compound	symmetry	theory	remark	E$_{form}$ [eV/atom]
MgLaPd2Ge2	P-3m1	HSE06 hybrid DFT	doubtful: it includes the strain energy of another functional's geometry	-0.91
monoclinic Ga$_4$BNP$_4$	Cm	r2SCAN meta-GGA	-	-0.35
orthorhombic FeCoNi$_6$	Cmcm	SevenNet-0 (machine-learned potential)	-	0.00
hexagonal U$_2$ReAl$_3$	P6$_3$/mmc	r2SCAN meta-GGA	doubtful	-0.34